formula  space group  functional  result  observed
Pd4AgB  Immm  DFT (r2SCAN)  main component Vzz of the EFG tensor at Ag 1.65 ×10²¹ V/m²; silver electric field gradient (EFG) asymmetry parameter 0.05; main component Vzz of the EFG tensor at B 0.50 ×10²¹ V/m²; boron electric field gradient (EFG) asymmetry parameter 0.13; B quadrupolar coupling constant CQ (absolute value) 0.487 MHz; highest B NQR frequency 0.244 MHz  -
Bi6AtO12  R-3  r2SCAN+rVV10  mean net atomic charge of Bi from Bader analysis 1.96 e; mean net atomic charge of At from Bader analysis 2.98 e; mean net atomic charge of O from Bader analysis -1.23 e  -
Na2LiAlP2  Cmce  DFT (r2SCAN)  mean net atomic charge of Na from Bader analysis 0.83 e; mean net atomic charge of Li from Bader analysis 0.86 e; mean net atomic charge of Al from Bader analysis 2.10 e; mean net atomic charge of P from Bader analysis -2.31 e  -
MoCr8  I4/mmm  hybrid DFT (HSE06)  theoretical energy band gap 0.00 eV  -
Zr3AgGa3  C2/m  DFT (r2SCAN)  Zr 4d orbital occupancy per atom 3.0; DOS-weighted average of E − EF over occupied Zr 4d states -1.58 eV; Ag 4d orbital occupancy per atom 9.6; DOS-weighted average of E − EF over occupied Ag 4d states -5.57 eV; Ga 4s orbital occupancy per atom 1.1; DOS-weighted average of E − EF over occupied Ga 4s states -6.73 eV  -
ErIrGe  Pnma  DFT (r2SCAN)  Er-5d N(EF) per eV per Er atom 0.32; Ir-5d N(EF) per eV per Ir atom 0.29; Ge-4s N(EF) per eV per Ge atom 0.026; Ge-4p N(EF) per eV per Ge atom 0.19  -
La8SiSe4S3  R-3m  r2SCAN+rVV10  perceptual lightness L* 53; CIELAB a* 2; CIELAB yellow-blue coordinate b* 2; C* (CIELAB color) 2  -
rutile-type FeF2  -  hybrid DFT (HSE06)  magnitude of the largest Fe magnetic moment within atomic spheres 3.46 μB  ordered moment 4 μB (for Fe, 23 K)
KInUCl6  P-31c  r2SCAN+U  ΔEf -1.90 eV per atom  -
RbHgScF6  P312  hybrid DFT (HSE06)  theoretical energy band gap 5.41 eV  -
Fr2MnV2O6Br2  Cmm2  r2SCAN+U  electron band mass 22.00 m_0  -
CuCrHfSe4  Imma  DFT (r2SCAN)  energy above the ground-state hull 5 meV per atom; cohesive energy (E_coh) 4.42 eV per atom; mass density 6.66 g/cm^3; formation energy with SOC -1.014 eV per atom  -
Zr4InGaN2  P-6m2  DFT (r2SCAN)  ΔEf -1.25 eV per atom  -
Ba2AuScO4  P4/mmm  hybrid DFT (HSE06)  theoretical energy band gap 3.04 eV  -
C13H15N3S  Cc  r2SCAN with spin–orbit coupling  SOC-induced valence-band spin splitting 1 meV; magnitude of the conduction-band spin splitting 0.00 meV  -
SrPdZnGe2  I-4m2  DFT (r2SCAN)  average interband contribution to Im(ε) in the 800–2500 nm range 18  -